Simulation summary

Si dangling bond (backed by two Si and one O) with added OH near the interface of HfO2/SiO2 on Si(001), 0.5 Å into the Si from interface 4, the lower (001) face of Si against SiO2
functional: HSE06
remark: one site in one model; the site was built around H, so may be tight; a lower structure may be missing; not checked against measurements
ΔE of passivation with O₂ and H₂ molecular references at EF = E_midgap(Si), negative = exothermic: -4.78 eV
passivation energy with H₂O, releasing 1/2 H₂ (negative if exothermic, Fermi level at Si midgap): -2.17 eV

SiO₂/Si₀.₅Ge₀.₅(001) strained to Si, Si dangling bond (backed by two Si and one Ge, a centre of the Pb family) with added OH near the interface, 0.9 Å into the Si0.5Ge0.5 from interface 1
functional: HISS
remark: one site in one model; the site was built around H, so may be tight; a lower structure may be missing; includes a wider rearrangement of the stack; not checked against measurements
passivation reaction energy (negative = exothermic) with O₂ and H₂ molecules as reservoirs, EF at mid-gap of Si₀.₅Ge₀.₅: -4.75 eV
ΔE_pass for H₂O → 1/2 H₂ passivation (exothermic < 0), EF at midgap of Si₀.₅Ge₀.₅: -1.99 eV